When Ag4Mg2Eu (I4/mmm) is calculated with DFT (PBEsol), the cell volume per atom is 20.0 Å^3/atom.

We ran GW (G0W0 from PBE) on CaZrPb2O6 (P4mm) (on the lattice of CaTiPb2O6) and found that its calculated bandgap is 1.89 eV.

When TaSi3C4 (Amm2) is calculated with DFT (r2SCAN), the DOS near E_F (about ±0.2 eV) is 0.235 states/eV per atom.

We ran SevenNet-0 (machine-learned potential) on NiTiO3 (R3) and found that its Debye characteristic temperature from elastic data is 520.1 K.

When CuTaTe5 (Cmcm) is calculated with r²SCAN+rVV10, the isotropic shear modulus μ (Hill approximation) is 13.41 GPa, the E_VRH is 35.01 GPa and the Poisson's ratio ν_H in the Hill approximation is 0.306.

We ran r²SCAN+D3(BJ) on C10H6Ga2F4N4 (C2/m) (remark: doubtful: it relaxed to a cell whose proportions differ from the given one's by over 8%) and found that its E_form is -0.40 eV/atom.

When MnSi (P213) is measured, the ordered moment is 0.4 μB (B20, for Mn, approximate, helical ordered state). When B20 MnSi (P213) is calculated with revTPSS, the DOS near E_F (about ±0.2 eV) is 0.518 states/eV per atom, the spin polarization P close to the Fermi level is -64.16 % and the maximum local spin moment is 1.055 μ_B.

When Al5Ti4Cu (P4/mmm) (+2.25% shear strain between [001] and [110]) is calculated with DFT (LDA), the DOS near E_F (about ±0.2 eV) is 0.731 states/eV per atom, the strain energy E_s is 2.871 meV per atom and the τ_shear is 2.779 GPa.

When SnAlNi (F-43m) is calculated with DFT (r2SCAN), the density ρ is 6.633 g/cm^3, the average nearest-neighbor distance is 2.552 angstrom, the cell length a is 5.893 angstrom and the average distance from the Sn site to its 4 nearest neighbors is 2.552 angstrom.

When Sn2ZrHf2Se10 (P-3m1) (+1% biaxial strain in the (0001) plane) is calculated with r²SCAN+D3(BJ), the cell volume per atom is 26.0 Å^3/atom.

When C2Sb2O6S2 (C2/c) (at 6 GPa) is calculated with optB88-vdW, the directionally averaged hole effective mass (harmonic mean) is 0.657 m_0.

We ran DFT (r2SCAN) on WZnN2 (P6_3mc) and found that its DOS near E_F (about ±0.2 eV) is 0.023 states/eV per atom.

We ran DFT (r2SCAN) on Eu2MgZnAl6 (C222) (-1.5% biaxial strain in the (100) plane) and found that its DOS near E_F (about ±0.2 eV) is 0.600 states/eV per atom, its spin polarization P close to the Fermi level is 55.17 %, its maximum local spin moment is 6.880 μ_B, its strain energy E_s is 4.291 meV per atom and its mean in-plane normal stress in the tension-positive convention is -2.123 GPa.

When Mn9Cd3CN2 (P-3m1) is calculated with SevenNet-0 (machine-learned potential), the lowest optical phonon frequency at Γ (imaginary shown as negative) is 65.73 cm^-1.

We ran rev-vdW-DF2 on Sn9C7 (P3m1) and found that its E_form is 0.99 eV/atom.

We ran MS0 on ordered Mg0.5Cd0.5Se (P-4m2) (on the lattice of MgCdS2) and found that its directionally averaged hole effective mass (harmonic mean) is 0.455 m_0.